DFT results

[RPBE//r²SCAN+rVV10] amorphous Si3N4 slab bearing 4.3 NH2 and 4.3 NH per square nanometer of surface, etch step (*N)SiF3 + HF(g) + NH3(g) → *NH + NH3(g) + SiF4(g) (HF breaking the last Si-N back bond, with NH3 as the proton's relay; once the site has reacted with 2 HF), Si site with initial Si-F bond lengths of 1.58, 1.58 and 1.58 Å and Si-N of 1.67 Å, cleavage of the 1.67 Å bond, 1.16 nm² surface cell (remark: not checked against measurements; one patch of a glass that a learned potential made; one site of one small amorphous model; the surface is metastable, as it has a lower form): coadsorption energy E_coads of both reactant molecules (negative = bound) = -0.44 eV
[rev-vdW-DF2//r²SCAN+rVV10] amorphous SiO2 terminated by -OSi(CH₃)₃ at 2.1 nm⁻² and -OH at 2.1 nm⁻², etch step (*O)3Si(OSi(CH3)3) + HF(g) + H2O(g) → (*O)2SiF(OSi(CH3)3) + *OH + H2O(g) (HF breaking the Si-O back bond, with H2O as the proton's relay), initial coordination shell of the reacting Si: 4 O at 1.59, 1.61, 1.65 and 1.65 Å, scissile bond 1.61 Å, supercell area 1.45 nm² (remark: not checked against measurements; one patch of a glass that a learned potential made; one site of one small amorphous model): coadsorption energy E_coads of both reactant molecules (negative = bound) = -1.08 eV, net energy change from isolated reactants to isolated products = -0.15 eV, reaction energy from separated reactants to separated products at the most favorable site found = -1.42 eV, energy of reaction from infinitely separated reactants to surface-bound products prior to desorption = -0.59 eV